Simulation summary

We ran r2SCAN on Zn2InRuO6 (space group C2/c) and found that its band gap pressure coefficient is -4.1 meV/GPa, its calculated bandgap volume deformation potential α_V is 0.64 eV, its calculated change in the smallest direct energy gap per unit volumetric strain is 0.87 eV, its normalized volume derivative of the magnetic moment, (V/M)(dM/dV) is 0.19 and its inverse volume compressibility is 154 GPa. When In3SbO7 (space group Cmcm) is calculated with r2SCAN, the band gap pressure coefficient is 34.5 meV/GPa, the calculated bandgap volume deformation potential α_V is -6.20 eV, the calculated change in the smallest direct energy gap per unit volumetric strain is -5.36 eV and the inverse volume compressibility is 180 GPa. We ran r²SCAN+rVV10 on Mg3MnSe4 (space group Pmn21) and found that its band gap pressure coefficient is 62.7 meV/GPa, its calculated bandgap volume deformation potential α_V is -3.26 eV, its calculated change in the smallest direct energy gap per unit volumetric strain is -3.26 eV, its normalized volume derivative of the magnetic moment, (V/M)(dM/dV) is 0.03 and its inverse volume compressibility is 52.0 GPa. We ran r²SCAN+U on Ba2CrF6 (space group Cmce) and found that its band gap pressure coefficient is -71.6 meV/GPa, its calculated bandgap volume deformation potential α_V is 4.31 eV, its calculated change in the smallest direct energy gap per unit volumetric strain is 4.19 eV, its normalized volume derivative of the magnetic moment, (V/M)(dM/dV) is 0.03 and its inverse volume compressibility is 60.2 GPa. We ran r²SCAN+U on Ni3Mn3Te2O16 (space group Cm) and found that its band gap pressure coefficient is 3.5 meV/GPa, its calculated bandgap volume deformation potential α_V is -0.45 eV, its calculated change in the smallest direct energy gap per unit volumetric strain is -2.45 eV, its normalized volume derivative of the magnetic moment, (V/M)(dM/dV) is 0.61 and its inverse volume compressibility is 128 GPa. When ZnMnAs2O7 (space group P21/c) is calculated with r²SCAN+U, the band gap pressure coefficient is 7.0 meV/GPa, the calculated bandgap volume deformation potential α_V is -0.81 eV, the calculated change in the smallest direct energy gap per unit volumetric strain is -0.84 eV, the normalized volume derivative of the magnetic moment, (V/M)(dM/dV) is 0.03 and the inverse volume compressibility is 114 GPa. We ran r2SCAN on LaIr2O6 (space group P-31m) and found that its band gap pressure coefficient is -2.3 meV/GPa, its calculated bandgap volume deformation potential α_V is 0.33 eV, its calculated change in the smallest direct energy gap per unit volumetric strain is 0.63 eV, its normalized volume derivative of the magnetic moment, (V/M)(dM/dV) is 0.24 and its inverse volume compressibility is 145 GPa. We ran r2SCAN on ScAsO3 (space group R3m) and found that its band gap pressure coefficient is -11.7 meV/GPa, its calculated bandgap volume deformation potential α_V is 0.99 eV, its calculated change in the smallest direct energy gap per unit volumetric strain is -0.19 eV and its inverse volume compressibility is 84.6 GPa. We ran r2SCAN on Sr3SiP4 (space group Pnma) and found that its band gap pressure coefficient is 13.2 meV/GPa, its calculated bandgap volume deformation potential α_V is -0.63 eV and its inverse volume compressibility is 47.6 GPa. We ran r²SCAN+rVV10 on C11H13N3O9Zn (space group P-1) and found that its band gap pressure coefficient is -42.5 meV/GPa, its calculated bandgap volume deformation potential α_V is 0.68 eV, its calculated change in the smallest direct energy gap per unit volumetric strain is 0.94 eV and its inverse volume compressibility is 16.1 GPa. We ran r²SCAN+U on cobalt indate (CoIn2O4) (space group Fd-3m) and found that its band gap pressure coefficient is 9.0 meV/GPa, its calculated bandgap volume deformation potential α_V is -1.42 eV, its calculated change in the smallest direct energy gap per unit volumetric strain is -1.42 eV, its normalized volume derivative of the magnetic moment, (V/M)(dM/dV) is 0.03 and its inverse volume compressibility is 157 GPa. We ran r²SCAN+U on AlVF6 (space group R-3) and found that its band gap pressure coefficient is 24.5 meV/GPa, its calculated bandgap volume deformation potential α_V is -0.77 eV, its calculated change in the smallest direct energy gap per unit volumetric strain is -0.20 eV, its normalized volume derivative of the magnetic moment, (V/M)(dM/dV) is -0.01 and its inverse volume compressibility is 31.4 GPa.